Calculated properties

PBEsol run on Si2GeSn [Fmm2], (010) surface, 14.5 Å film, hydrogen-capped finished: ionization potential = 4.23 eV
SCAN run on Cs3CoH6 [Fm-3m] finished: calculated widest gap near the Fermi level = 2.479 eV, calculated gap between filled and empty levels = 2.479 eV